First-principles data

With r2SCAN + Kubo-Greenwood on PBEsol geometries, we obtain for randomly placed Zr atoms on Cu sites in Cu [Fm-3m] (5.8 per 100 lattice sites, atoms at rest, averaged over directions) a residual resistivity of 66.7 μΩ cm and a residual resistivity per defect concentration of 12 μΩ cm per % of sites. Calculations on SiHCl₃_ad on the NiSi(111) facet terminated by both Ni and Si and already bearing CO at a surface density of 8.6 nm⁻² (1.16 nm² cell) with RPBE//rev-vdW-DF2 (remark: the same calculation in rev-vdW-DF2 missed its lab check on clean surfaces; the surface itself rearranges) yield an adsorption energy (negative if bound) of 0.36 eV and a change in adsorption energy from the clean surface (positive if weaker) of 0.15 eV. Calculations on the band of the rock of CH3 bonded to N (mixed with the antisymmetric deformation of CH3 bonded to N; the highest in wavenumber of 3 such; 3 modes per cell) at the reacting site after the step Mg-O-H* + Hf(NMe2)4 → Mg-O-Hf(NMe2)3* + HNMe2 (earlier: MgCp2 binds at O-H and loses Cp as CpH, then H2O replaces the grafted group's Cp with OH, releasing CpH) on α-cristobalite SiO₂(101) surface with 4.9 single silanol groups per nm² (1.6 nm² cell) with r2SCAN+rVV10 (remark: such values missed their lab check in r2SCAN+rVV10; the product may have lower forms) yield a harmonic wavenumber of the band's lowest mode of 1254 cm-1 and a harmonic wavenumber of the band's highest mode of 1281 cm-1. With hybrid DFT (HSE06), we obtain for Ge on Y's site next to interstitial O in cubic Y2O3 [Ia-3] (charge +2, spin 1/2, on the Y site with 6 O at a mean 2.28 Å, about C1 symmetry, nucleus: O with 1 O at 1.44 Å, 1 Ge at 1.92 Å and 2 Y at 2.54 to 2.68 Å, part of the defect, 2.58 Å from the atom with the most spin) a net p spin on the atom (in its PAW sphere) of 0.062 electrons. With PBEsol on HSE06 geometries, we obtain for Au on Ga's site in zinc-blende GaP [F-43m] (charge +1, spin 3/2, about Td symmetry, nucleus: Ga with 4 P at 2.36 Å, 9.44 Å from the atom with the most spin, mean of 4 alike) (remark: the ground state is unsure; a mean over unlike nuclei or directions; not a gapped ground state in this method; the isotropic part lacks core polarization) an isotropic ⁶⁹Ga hyperfine coupling a of -1.05 MHz and an axial ⁶⁹Ga hyperfine coupling b (A∥ = a + 2b) of 0.04 MHz. Calculations on the Y_Al-Nᵢ associate in AlN (charge +2, spin 1/2, about C1 symmetry, nucleus: Al with 4 N at 1.82 to 1.96 Å, 2.79 Å from the atom with the most spin) with PBEsol on HSE06 geometries yield a quadrupole coupling eQVzz/h of ²⁷Al of 18.0 MHz and a net spin on the atom (in its Voronoi cell) of 0.029 electrons. With hybrid DFT (HSE06), we obtain for the C_Al-Ca_Al associate in sapphire (Al₂O₃) (charge +1, spin 1/2, about C1 symmetry, nucleus: Ca with 6 O at 2.08 to 2.34 Å, part of the defect, 2.08 Å from the atom with the most spin) (remark: a lower, rearranged state exists) a quadrupole coupling eQVzz/h of ⁴³Ca of -4.98 MHz, a field-gradient asymmetry η of 0.44, a net spin on the atom (in its Voronoi cell) of 0.017 electrons, a net s spin on the atom (in its PAW sphere) of 0.005 electrons, a net p spin on the atom (in its PAW sphere) of 0.007 electrons and a net d spin on the atom (in its PAW sphere) of 0.008 electrons. With rev-vdW-DF2, we obtain for Rh(acac)3 adsorbed on Rh(111) precovered with 11.4 Al per nm² (1.57 nm² cell, acac: acetylacetonate) (remark: this method missed its lab check on clean surfaces; the surface itself rearranges; the layer has a lower arrangement that the search missed; the search may have missed a lower arrangement of the layer) an adsorption energy (negative if bound) of -3.46 eV and a change in adsorption energy from the clean surface (positive if weaker) of -1.02 eV. Calculations on the N_O-Fᵢ associate in baddeleyite (ZrO₂) (charge -1, spin 1/2, on the O site with 3 Zr at a mean 2.09 Å, about C1 symmetry, nucleus: O with 3 Zr at 2.05 to 2.11 Å, 2.45 Å from the atom with the most spin) with r2SCAN on HSE06 geometries (remark: this charge is never the stable one; the sign means little, as η is near 1) yield a quadrupole coupling eQVzz/h of ¹⁷O of 0.55 MHz. With optB88-vdW on rev-vdW-DF2 geometries, we obtain for an ordered monolayer of the carboxylic acid C12H22O2 (R-COOH → RCOO* + ½ H2, R = undec-10-enyl) on bare Co(0001) surface (5.44 molecules per nm², 2 per cell) (remark: not checked against measurements) a reaction energy per molecule (from the uncoated surface and the gas, negative if favourable) of -2.28 eV. With DFT (r2SCAN), we obtain for a surface Si vacancy on Si-terminated MoSi₂(112) (C11b phase) (top atoms shifted to the lowest form found in the cut's own cell) (remark: not checked against measurements; may depend on the cell's size; this form of the face wouldn't be stable in equilibrium) a Vineyard attempt frequency (along [11-1]) of 33 THz and a magnitude of the saddle's imaginary frequency (along [11-1]) of 3.3 THz. With r2SCAN+rVV10, we obtain for the etch step XeF2(g) → F (on 3 Ta) + XeF (near the surface, with no covalent bond to it) (XeF2 breaking its Xe-F bond) on θ-TaN(0001) with Ta as the outermost layer, clean (0.89 nm² cell) (remark: not checked against measurements; no saddle was found; the surface is metastable, as it has a lower form) an activation barrier (from the start of the path) of 0.00 eV. Calculations on a Ga atom (neighbours O at 1.82, 1.82, 1.89 and 1.89 Å; nearest metal In at 3.14 Å; 2.32 Å from the defect) at interstitial H (charge +1; as a hydroxyl; nearest metals Ga at 2.3 Å, In at 2.4 Å, Ga at 2.6 Å, In at 3.0 Å and In at 3.4 Å) in amorphous ternary oxide containing indium and gallium in a mole ratio of 2 to 1 with DFT (r2SCAN) (remark: not checked against measurements; a learned potential made the glass; without the cell's charged background, about 0.2 eV higher per unit of positive charge; with the core hole its sign may differ) yield an initial-state Ga 1s binding-energy shift (relative to its element's mean in the defect-free film) of 0.11 eV and an initial-state Ga 1s binding-energy shift (relative to the same atom without the defect) of 0.25 eV. With G0W0@ωB97X-D3(BJ)//ωB97X-D3(BJ), we obtain for gaseous MoBr4 (name: molybdenum tetrabromide) (remark: not checked against measurements) a binding energy of occupied level 1 (counted from the highest, with levels of like energy grouped) of 8.8 eV, a binding energy of occupied level 2 (counted from the highest, with levels of like energy grouped) of 10.7 eV, a binding energy of occupied level 3 (counted from the highest, with levels of like energy grouped) of 11.0 eV, a binding energy of occupied level 4 (counted from the highest, with levels of like energy grouped) of 11.8 eV, a binding energy of occupied level 5 (counted from the highest, with levels of like energy grouped) of 12.1 eV and a binding energy of occupied level 6 (counted from the highest, with levels of like energy grouped) of 12.8 eV. Calculations on CO₂* dissociation to CO* + O* on O/Ir(211) with an initial coverage of 9.1 O atoms/nm² (1.09 nm² cell) with harmonic transition-state theory on rev-vdW-DF2 (remark: this method missed its lab check on clean surfaces' barriers; the layer has a lower arrangement that the search missed; the layer rearranges into a higher form than its reference, and a lower one may exist; the search may have missed a lower arrangement of the layer) yield a log10 of the forward rate constant in s⁻¹ (200 °C) of -2.5, a log10 of the forward rate constant in s⁻¹ (300 °C) of -0.3, a log10 of the forward rate constant in s⁻¹ (400 °C) of 1.2 and a log10 of the reaction probability per collision from the gas (300 °C, if the layer doesn't block it) of -12.2. With hybrid DFT (HSE06), we obtain for O vacancy with added H near the amorphous ZrO₂/amorphous Al₂O₃ interface (1.8 Å into the amorphous ZrO2 from interface 1) (remark: one site in one model; shallow levels aren't counted; the passivant doesn't stay bonded at the defect; its depth differs with its charge) a stable charge with the Fermi level at the VBM of amorphous ZrO2 of 3 e and a stable charge with the Fermi level at the CBM of amorphous ZrO2 of 1 e. With r2SCAN on r2SCAN+rVV10 geometries, we obtain for a surface Zn atom (bonded to 4 O; 1.3 Å below the adsorbate-free surface's top heavy atom) beside adsorbed atomic O on hydroxylated wurtzite ZnO(0001), with 5.6 bridging OH per nm² (coverage 0.92 per nm²) (remark: the slab has an unscreened polarization field; a bond of the surface opens) a Bader charge of Zn (ground state) of 1.29 e and a Bader charge of Zn (with the core hole, counting its charge) of 1.85 e. With PBEsol on HSE06 geometries, we obtain for the Ba_Hf-Cuᵢ associate in monoclinic HfO₂ (charge 0, spin 1/2, about C1 symmetry, nucleus: Cu with 4 O at 1.90 to 1.93 Å and 2 Hf at 2.55 to 2.56 Å, part of the defect and with the most spin) a net spin on the atom (in its Voronoi cell) of 0.500 electrons. Calculations on the reaction NiCp(NO)* → Ni(Cp)* + NO* on Al-terminated NiAl(100) with harmonic transition-state theory on r2SCAN+rVV10//rev-vdW-DF2 (remark: the same calculation in rev-vdW-DF2 missed its lab check on barriers; it probably has a faster way to split; no saddle, as the path falls straight to the products) yield a log10 of the backward rate constant in s⁻¹ (300 °C, per site at unit coverages) of -3.9 and a log10 of the reaction probability per collision from the gas (300 °C) of 0.0. Calculations on interstitial F in zinc-blende CdTe [F-43m] (in the lowest form on its migration path) with DFT (PBEsol) (remark: not checked against measurements) yield a relaxation volume (charge -1, Fermi level at the valence band top) of -3.0 Å³ and a relaxation volume (charge -1, Fermi level at the conduction band bottom) of -14.3 Å³. With r2SCAN+rVV10, we obtain for a bilayer of PtSSe (S-Pt-Se from the bottom) on SnS2 in AbC AcB stacking (sites lettered from the bottom, anions in capitals, strained to a common lattice) (remark: not checked against measurements) a valence band maximum relative to the vacuum above (at 0.31 of the way from Γ to K) of -5.720 eV, a share of the valence band maximum on layer 1 from the bottom of 13 %, a share of the valence band maximum on layer 2 from the bottom of 87 %, a conduction band minimum relative to the vacuum above (at M) of -4.432 eV, a share of the conduction band minimum on layer 1 from the bottom of 95 % and a share of the conduction band minimum on layer 2 from the bottom of 5 %. With LAK on r2SCAN geometries, we obtain for a Ga atom (bonded to 5 O; 3.90 Å from the defect) at an O vacancy holding one H (charge +1; as H on metal; the missing O was bonded to 2 Ga and 1 Zn; nearest metals Zn at 1.9 Å, Ga at 2.0 Å, Ga at 2.4 Å, Zn at 3.2 Å and Ga at 3.3 Å) in amorphous ternary oxide containing gallium and zinc in a mole ratio of 1 to 2 (remark: such values missed their lab check; a learned potential made the glass) a quadrupole coupling C_Q of ⁷¹Ga of -20.2 MHz. With harmonic transition-state theory on RPBE//rev-vdW-DF2, we obtain for the reaction Ru(PhEt)(chd)* → Ru(cyclo[C(CHCH3)CHCHCHCHCH])(chd)* + H* on Ru(10-11) (PhEt: ethylbenzene, chd: 1,3-cyclohexadiene) (remark: an adsorbed state has a lower form, perhaps behind a barrier) a log10 of the forward rate constant in s⁻¹ (200 °C) of 5.6, a log10 of the forward rate constant in s⁻¹ (300 °C) of 6.9 and a log10 of the forward rate constant in s⁻¹ (400 °C) of 7.9. Calculations on the intermediate in the aqueous oxidation of the Si-Si bond of SiH(SiH3)F-SiH3 (a cluster model of silicon) by H2O2 with HF (3 further explicit waters, etchant at 1 mol/L, its parts already together, multistep oxidation; at this point: adduct) with ωB97M-V/SMD//B3LYP-D4 yield a Si-Si Wiberg bond order (bond to the leaving group) of 0.96, an intrinsic atomic orbital charge on the central Si of 0.73 e, an intrinsic atomic orbital charge on the leaving Si of 0.35 e and a Si-O Wiberg bond order (new bond) of 0.32. With DFT (r2SCAN), we obtain for vacancy-mediated rhenium diffusion in CuAl₂ [I4/mcm, #140] (on Al's site, paired with a vacancy of Al) (remark: this method missed its lab check) an activation energy of diffusion at a fixed vacancy concentration of 1.19 eV. Calculations on O-deficient, N-doped tetragonal HfO₂ (P42/nmc) with 3.12% N on anion sites and 1.56% compensating vacancies on O sites (clamped to the polar phase's (001) plane at 0% biaxial strain, in its own lowest orientation, Hf32O61N2 cell) with DFT (r2SCAN) (remark: not checked against measurements; the tetragonal cell is distorted, and is tetragonal only on average) yield a mean optical permittivity of 4.78. With LAK on r2SCAN geometries, we obtain for an O atom (bonded to 1 In and 2 Ga; 2.94 Å from the defect) at an O vacancy holding one H (charge -1; as H on metal; the missing O was bonded to 2 In and 1 Ga; nearest metals In at 1.6 Å, Ga at 1.8 Å, In at 2.5 Å, Ga at 3.1 Å and Ga at 3.3 Å) in amorphous ternary oxide containing indium and gallium in a mole ratio of 1 to 2 (remark: such values missed their lab check; a learned potential made the glass; metals trap two of the electrons, and in HSE06 such forms are almost never as stable as charge +1) a quadrupole coupling C_Q of ¹⁷O of 5.08 MHz. Calculations on the F_S-Ta_Mo associate in molybdenite (MoS₂) [P6₃/mmc, #194] (2H polytype, at the measured lattice, charge 0, atom: F with 1 Ta at 2.19 Å, 2 Mo at 2.22 to 2.23 Å and 1 S at 2.81 Å, part of the defect) with PBEsol ΔSCF on r2SCAN geometries (remark: such values missed their lab check, which had only other elements) yield a core-level F 1s binding-energy shift (relative to F on S's site at charge -1) of 2.28 eV. With DFT (r2SCAN), we obtain for an O atom (bonded to 1 In, 1 Ga and 2 Zn; 3.14 Å from the defect) at an O vacancy holding one H (charge -1; as H on metal; the missing O was bonded to 1 In and 2 Zn; nearest metals Zn at 1.8 Å, Zn at 2.0 Å, In at 2.1 Å, In at 3.3 Å and Ga at 3.4 Å) in amorphous phase of In-Ga-Zn-O with 3:1:2 cation stoichiometry (remark: such values missed their lab check; a learned potential made the glass; it may ionize in a larger cell; metals trap two of the electrons, and in HSE06 such forms are almost never as stable as charge +1) a quadrupole coupling C_Q of ¹⁷O of 1.93 MHz and a field-gradient asymmetry η of 0.27. Calculations on Ta interstitial in a-Ni₅₀Zr₅₀ (relaxed from the largest voids, mean over sites) with RPBE on r2SCAN geometries (remark: the same calculation in r2SCAN missed its lab check; a learned potential made the glass; single hops understate the barrier to diffusion) yield a barrier of the easiest single hop of 1.22 eV. With r2SCAN+rVV10 on r2SCAN geometries, we obtain for cleavage fracture on a (100) plane decorated with As_Mo substitutional defects in Mo [Im-3m, #229] (2.52 As per nm² or 1 per 4 primitive cells of the plane, neutral cell, cut between atomic planes 1.58 Å apart) (remark: not checked against measurements; r2SCAN probably overstates the clean faces' magnetism) a relaxed work of separation (both faces together) of 6.46 J/m². Calculations on the reaction Ti-O + HBr → Ti-Br + H-O of one molecule with one Ti-O bond in non-crystalline TiO₂ (at one 1.74 Å bond picked as typical, with the attacked Ti bonded to 6 O, and the leaving O to 2 Ti at an angle of 165° to the bond) with r2SCAN+rVV10 (remark: this method missed its lab check on reaction energies; a learned potential made the glass; other bonds change too; the search is unsure in glasses with a metal; the molecule splits at another bond first; the attacked bond doesn't fully break) yield a reaction energy (from the free gas and the empty glass, negative if favourable) of 1.62 eV.